First-principles data

Compound	Symmetry	System	Method	Remark	Isotropic hyperfine coupling constant of ¹⁷⁷Hf [MHz]	Dipolar ¹⁷⁷Hf hyperfine coupling constant T (A∥ = a_iso + 2T) [MHz]
HfO2	Pca21	C on O's site next to a vacancy of O, charge -1, spin 1/2, on the O site with 3 Hf at a mean 2.10 Å and the O site with 4 Hf at a mean 2.18 Å, about C1 symmetry, nucleus: Hf with 6 O at 2.09 to 2.29 Å and 1 C at 2.13 Å, 6.33 Å from the atom with the most spin	PBEsol on HSE06 geometries	hardly checked against measurements for such a metal; this charge is never the stable one; the electron may be partly the host's own; the orbital term is left out, and may be large; the isotropic part lacks core polarization	44.4	1.52